Task: estimate the r2SCAN meta-GGA result for O₄TiV (I-4m2) (biaxially strained by +0.75% in the (001) plane).
Answer: density of states within about 0.2 eV of the Fermi level 0.525 states/eV per atom, spin polarisation near the Fermi level 99.96 %, largest spin moment on one atom 1.047 μB, energy relative to the unstrained cell 1.118 meV/atom and mean in-plane stress, positive in tension 2.390 GPa

Task: estimate the WC result for Ni₃O₄Sr (Cmmm).
Answer: density of states within about 0.2 eV of the Fermi level 0.636 states/eV per atom, spin polarisation near the Fermi level -73.93 % and largest spin moment on one atom 0.951 μB

Q: What does DFT (PBEsol) give for AlIrZr (P-62m)?
A: The density of states within about 0.2 eV of the Fermi level is 0.584 states/eV per atom.

Q: What does mBEEF give for CuN₂Na₅ (I4/mmm) (+1% axial strain in the [001] direction)?
A: The density of states within about 0.2 eV of the Fermi level is 0.311 states/eV per atom, the energy relative to the unstrained cell is 0.560 meV/atom and the uniaxial stress, positive in tension is 1.179 GPa.

Task: estimate the DFT (PBEsol) result for Se₃Sn₂Zn (Immm).
Answer: density of states within about 0.2 eV of the Fermi level 0.120 states/eV per atom

Q: What does DFT (PBEsol) give for Ge₂Nb₃SiV₃ (P-62m) (pressurized to 5 GPa)?
A: The density of states within about 0.2 eV of the Fermi level is 1.007 states/eV per atom, the spin polarisation near the Fermi level is -20.96 % and the largest spin moment on one atom is 0.560 μB.

Q: What does r2SCAN meta-GGA give for AgAsAu₂Te₄ (I-42m)?
A: The density of states within about 0.2 eV of the Fermi level is 0.390 states/eV per atom.

Q: What does DFT (PBEsol) give for TiCoCu (I4mm) (+2.4% biaxial strain in the (001) plane, other dimensions held)?
A: The density of states within about 0.2 eV of the Fermi level is 0.817 states/eV per atom, the mean Fermi velocity is 2.036 10⁵ m/s, the spin polarisation near the Fermi level is -19.67 %, the largest spin moment on one atom is 0.547 μB and the mean in-plane stress, positive in tension is 8.380 GPa.

Q: What does r2SCAN meta-GGA give for Ge₂PtSr (R-3m)?
A: The density of states within about 0.2 eV of the Fermi level is 0.292 states/eV per atom and the mean Fermi velocity is 7.524 10⁵ m/s.

Task: estimate the TPSS result for CaNiSn (P4/nmm).
Answer: density of states within about 0.2 eV of the Fermi level 0.716 states/eV per atom

Q: What does DFT-LDA give for Hf₂Se₃Te₃Ti (P3m1) (remark: doubtful: the average over energy may be far from the value at the Fermi level itself, and can even change the other way)?
A: The density of states within about 0.2 eV of the Fermi level is 0.280 states/eV per atom.

Q: What does DFT (PBEsol) give for CuSnSr (P6₃/mmc)?
A: The density of states within about 0.2 eV of the Fermi level is 0.907 states/eV per atom.